crystal; space group; system; method; result
YScGaN3; P3m1; -; DFT-PBEsol; "elastic constant C33 378.1 GPa; elastic constant C44 79.24 GPa; Voigt-Reuss-Hill Poisson ratio ν_VRH 0.319; speed of sound (longitudinal, polycrystalline) 7.175 km/s; polycrystalline shear wave velocity 3.697 km/s; Debye characteristic temperature from elastic data 544.5 K"
Cu3Au-type Zn₃Mn; -; at the lattice parameters of TiZn₃; DFT-PBEsol; bulk elastic modulus 62 GPa